DFT results

Crystal; Space group; Case; Method; Remark; Result
wurtzite BeO; P63mc; Ti migration by the interstitial mechanism, path: the lowest for long-range travel within one plane, charge +2; GGA-PBEsol; "the supercell may bias an open shell's anisotropy; not checked against measurements"; "slope of the migration barrier with tensile biaxial strain in the (001) plane 57 meV/%; slope of the migration barrier with tensile strain under uniaxial stress along [100] (minimum over orientations) -21 meV/%; slope of the migration barrier with tensile strain under uniaxial stress along [100] (maximum over orientations) 62 meV/%"
nitrogen dangling bond (two silicon neighbors) with added fluorine close to the interface between Si2N2O and (001) silicon; -; z = 4.6 Å into amorphous Si2N2O, with z = 0 at interface 1; r2SCAN meta-GGA; "one site in one model; the site was built around H, so may be tight; a lower structure may be missing; not checked against measurements"; "binding energy (positive if bound) relative to interstitial F 3.3 Å into the amorphous Si2N2O (Fermi level at the VBM of Si) -0.82 eV; binding energy (positive if bound) relative to interstitial F 3.3 Å into the amorphous Si2N2O (Fermi level at mid-gap of Si) -1.58 eV; binding energy (positive if bound) relative to interstitial F 3.3 Å into the amorphous Si2N2O (Fermi level at the CBM of Si) -2.33 eV"
one additional F atom incorporated in an amorphous Ti37Al27C36 matrix; -; average over simulation cells, lowest-energy site half occupied, in equilibrium with F2 treated as an ideal gas; PBEsol on rescaled r2SCAN geometries; "not checked against measurements; a site's energy may be too low, if the glass itself settled; a cell of the glass isn't fully settled; a most stable site has a host atom moved to another place, and a lower one may have been missed; the glass itself settled at a site, which makes this unsure; a learned potential made the glass"; "log10 of the gas pressure in bar (25 °C) -116.6; log10 of the gas pressure in bar (100 °C) -91.4; log10 of the gas pressure in bar (400 °C) -47.0"
bare (0001)-oriented rhenium surface; -; ordered monolayer of the amine C4H11N (R-NH2 → RNH2*, R = butyl); rev-vdW-DF2; "not checked against measurements; a small difference, which magnifies errors"; "reaction energy per added molecule (on going from 3.81 to 4.36 per nm², negative if favourable) -0.6 eV; reaction energy per added molecule (on going from 4.36 to 5.08 per nm², negative if favourable) -0.9 eV"
Rh(111) + 4.0 N/nm² (adsorbed on the bare surface); -; removal of one surface atom as Rh(g), 0.75 nm² surface cell; rev-vdW-DF2//r2SCAN+rVV10; "not checked against measurements; an upper bound; its electronic state is in doubt; r2SCAN+rVV10's magnetism here may be an artefact"; removal energy (at the easiest site found, with any ligands taken from the surface) 7.07 eV
pre-reaction complex of the gas-phase insertion TaBr5 + GeH2 → Ta(GeH2Br)Br4; -; S = 0; ωB97M-V//ωB97X-D3(BJ); not checked against measurements; enthalpy at 298 K relative to the separated reactants -115.5 kJ/mol
gas-phase dissociative ionization e⁻ + Me2NNH2 → NMe2⁺ (rearranged) + NH2 + 2 e⁻; -; parent molecule: 1,1-dimethylhydrazine; r2SCAN-D4//ωB97X-D3(BJ); -; thermochemical threshold energy at 0 K 8.23 eV
interstitial O near the interface of SiO2 on Si(001) under 1.5% biaxial compression; -; 0.1 Å into the Si from interface 1, bonded to 2 Si at charge 0, bonded to 2 Si at charge -2; HSE06 hybrid DFT; "one site in one model; one charge is only metastable; its rebonding leaves an atom further out short of a bond; this method missed its lab check; includes rebonding"; "vertical level above valence band of Si (charge -1 to 0) 0.07 eV; relaxation energy after the vertical transition (charge -1 to 0) 3.57 eV; mass-weighted displacement ΔQ between the charge states (0/-1) 12.2 amu^½ Å"
amorphous Al2O3 on an amorphous In3GaZn2O8 substrate; -; "O atom (bonded to 1 H at 0.99 Å, 1 Al at 1.99 Å, 1 Zn at 2.07 Å and 1 In at 2.39 Å; bonded to the added H; 0.7 Å into the amorphous In3GaZn2O8 from the interface) at an In vacancy with added 2 H (charge +1; 1.5 Å into the amorphous In3GaZn2O8 from the interface) in a stack"; HSE06 hybrid DFT; "one small model of the interface; includes a wider rearrangement of the stack"; intrinsic-atomic-orbital (IAO) charge of O (ground state) -0.87 e
TiAl3; I4/mmm; (1 0 1) slab, D022 slab (17.4 Å, relaxed 1×1), fractured between planes spaced 0.87 Å, pure Al termination top and bottom, one surface of the slab, the Al atom 1.64 Å below the outermost atomic position; r2SCAN meta-GGA; r2SCAN probably overstates the clean faces' magnetism; "outward displacement from the bulk site 0.04 Å; lateral displacement from the bulk site 0.01 Å; Bader charge -0.27 e; shortest Al-Al distance 2.657 Å; atomic magnetic moment 0.02 μB"
one H atom on free-standing monolayer h-BN with a single B vacancy whose 3 rim atoms are replaced by O; -; -; rev-vdW-DF2 on r2SCAN+rVV10 geometries; "r2SCAN+rVV10 missed the one such barrier measured; partly strain, at r2SCAN+rVV10's lattice constant"; "energy relative to the free atom (at the transition state for passing through) 0.82 eV; energy relative to ½ H2 (at the transition state for passing through) 3.25 eV; energy relative to an adatom on the pristine sheet (at the transition state for passing through) 0.90 eV"
amorphous In-Ga-Zn-O (In:Ga:Zn = 2:3:1); -; "In atom (bonded to 6 O; 3.69 Å from the defect) at interstitial H (charge -1; as a hydroxyl; nearest metals In at 2.6 Å, Ga at 2.8 Å, In at 2.9 Å, Ga at 3.0 Å and In at 3.1 Å)"; LAK on r2SCAN geometries; "such values missed their lab check, which had only other elements; a learned potential made the glass; metals trap two of the electrons, and in HSE06 such forms are almost never as stable as charge +1; includes a lasting rearrangement of the glass"; quadrupole coupling C_Q of ¹¹⁵In -103 MHz
bare GaN(10-10); -; "C atom (in C2H6N; bonded to 3 H and N; one of 2 alike) of reacted SiH(NMe2)3 (split into C4H13N2Si (on Ga and N) and C2H6N (on Ga)), coverage 1.01 per nm²"; r2SCAN ΔSCF on r2SCAN+rVV10 geometries; "its lab check passed, but had no case like this; other products may be lower"; core-level C 1s binding energy (from the vacuum level of the adsorbate-free surface, calibrated to one measured line) 290.14 eV
AlN; -; defect pair of O replacing N and Zn replacing Al (O_N–Zn_Al), charge 0, atom: O with 3 Al at 1.87 to 1.88 Å and 1 Zn at 2.25 Å, part of the defect; HSE06 ΔSCF on r2SCAN geometries; such values missed their lab check; core-level O 1s binding-energy shift (relative to O on N's site at charge +1) -1.15 eV
ligand-exchange equilibrium [WO(OH)3(H2O)2] + H3PO4 ⇌ [WO(H2PO4)(OH)2(H2O)2] + H2O in water; -; ligand, in any protonation state: phosphate; ωB97M-V/SMD//B3LYP-D4 with no outer waters; not checked against measurements, and ωB97M-V/SMD's mean absolute error on binding constants is 9.3 log units; "log10 of the equilibrium constant at 25 °C 6.9; standard Gibbs energy of reaction at 25 °C -39.3 kJ/mol"
amorphous SiO2 with 4.1 OH per nm²; -; "band of the Si-O stretch of O bonded to Hf and Si (mixed with the motion of the slab's own bonds; one mode per cell) at the reacting site after the step O-H* + HfCl4 → O-HfCl3* + HCl, 1.5 nm² cell"; r2SCAN+rVV10; "one small patch, and a learned potential made the glass; the product may have lower forms"; "mean length of the stretching bonds 1.589 Å; Cartesian force constant between the bond's two atoms (along the bond) 29.4 eV/Å²; share of the named motion in the band 59 %"
V_O–2F complex near the Al2O3/Si(001) interface; -; 0.2 Å from the upper (001) face of Si, interface 1, into amorphous Al2O3; HSE06 hybrid DFT; "one site in one model; not checked against measurements"; "passivation reaction energy (negative if exothermic) exchanging atoms with F2 molecules (Fermi level at mid-gap of Si) -7.83 eV; passivation reaction energy (negative if exothermic) from 2 HF, releasing H2 (Fermi level at mid-gap of Si) -2.02 eV"
In-Ga-O in the amorphous phase (In:Ga at. ratio 1:2); -; O atom (neighbours Ga at 1.84 Å (which has 4 O), Ga at 1.86 Å (4 O), Ga at 2.00 Å (5 O)), defect-free, melt-quenched sample 5, broadened by 1 eV, energy scale aligned to the experimental peak of ZnO; LAK with a full core hole on r2SCAN geometries; "not checked against measurements; a learned potential made the glass"; "peak cross-section of the O K-edge absorption (1st of 3 peaks) 0.92 Mb; peak cross-section of the O K-edge absorption (2nd of 3 peaks) 0.72 Mb; peak cross-section of the O K-edge absorption (3rd of 3 peaks) 0.46 Mb"
ordered Hf0.5Zr0.5O2; Pc; defect pair of Si replacing Hf and Sr replacing Hf (Si_Hf–Sr_Hf), polar orthorhombic phase, Hf and Zr in alternate (001) planes, charge -1, spin 1/2, about C1 symmetry, nucleus: Hf with 7 O at 2.07 to 2.21 Å, 2.14 Å from the atom with the most spin; PBEsol on HSE06 geometries; this charge is never the stable one; net spin on the atom (in its Voronoi cell) -0.006 electrons
Zn atom dissolved interstitially in amorphous Cu50Ta50; -; relaxation started from the biggest holes in the network, averaged over sites; RPBE on r2SCAN geometries; "not checked against measurements; a learned potential made the glass"; "solution energy (against bulk Zn) 0.38 eV; solution energy at the easiest hop's saddle (against bulk Zn) 1.15 eV"
Bi_3/θ-TaN(0001):NH (1 ML, on the next N sites); -; most stable configuration found, no reaction with the surface; r2SCAN+rVV10; "this method missed its lab check; the program warned about an electronic state; the slab's magnetism may be an artefact; an idealized termination"; binding energy per atom against free atoms (positive if bound) 1.75 eV
rearranged NH2/NH-functionalized a-Si3N4 surface; -; one impact of a neutral 25 eV H atom, normal incidence (θ = 0°), target point 0.1 Å from the highest Si atom, passing 0.60 Å from H 0.7 Å above the top and 0.66 Å from N at top level, slab held at 0 K, depth below the uppermost host atom (negative values above it); r2SCAN molecular dynamics; "one trajectory, not a mean; a learned potential made the glass"; "kinetic energy of the projectile (at 5.9 fs) 17.99 eV; kinetic energy of the projectile (at 7 fs) 14.92 eV; kinetic energy of the projectile (at 11.2 fs) 20.22 eV; kinetic energy of the projectile (at 15.5 fs) 5.86 eV; kinetic energy of the projectile (at 15.7 fs) 3.79 eV; kinetic energy of the projectile (at 18.1 fs) 19.63 eV"
reaction H2* → 2 H* on Ni/Si-terminated NiSi(010) (axes b < a < c); -; -; harmonic transition-state theory on RPBE//rev-vdW-DF2; the reactant is unbound in this method, so this means little; "log10 of the forward rate constant in s⁻¹ (200 °C) 9.4; log10 of the forward rate constant in s⁻¹ (300 °C) 10.0; log10 of the forward rate constant in s⁻¹ (400 °C) 10.4"
β-Ga2O3; C2/m; defect pair of Mg replacing Ga and Mg replacing Ga (Mg_Ga–Mg_Ga), charge 0, spin 1, on the Ga site with 4 O at a mean 1.84 Å and the Ga site with 6 O at a mean 2.00 Å, about C1 symmetry, nucleus: O with 1 Ga at 1.88 Å and 2 Mg at 1.97 to 2.08 Å, with the most spin; HSE06 hybrid DFT; -; net p spin on the atom (in its PAW sphere) 0.645 electrons